Simulation summary

* cluster of 4 aluminum atoms on hydroxylated monoclinic HfO2(-111) with terminal and bridging OH densities of 2.3 and 2.3 per nm², lowest-energy structure lying parallel to the surface: r2SCAN+rVV10 (remark: the flat form isn't level) shortest Al-Al internuclear distance in the cluster 2.47 Å, shortest distance to a surface O atom 1.80 Å, total Hirshfeld spin moment of the cluster 0.0 μB, binding energy of the cluster to the surface, relative to the free cluster in the same frozen geometry (positive if bound) 5.00 eV